First-principles data

compound & space group & system & functional & remark & density of states N(E) averaged over approximately E$_{F}$ ± 0.4 eV [states/eV per atom] \\
\hline
Ti6Ga2C & P-62m & Ta substituting for Ti (14-fold site), 1 in 18 & BEEF-vdW & - & 0.863 \\
HfNbCSn & No. 164 & - & optB88-vdW & - & 0.389 \\
Ti$_{6}$PdSb & No. 200 & Co on the Pd site, 1 of 4 replaced & DFT (r2SCAN) & doubtful: the average over energy may be far from the value at the Fermi level itself, and can even change the other way & 1.083 \\
Ta$_{7}$Se$_{12}$ & No. 12 & Br on the Se site (site 2 of 4), 1 of 24 replaced & rVV10 & - & 0.516 \\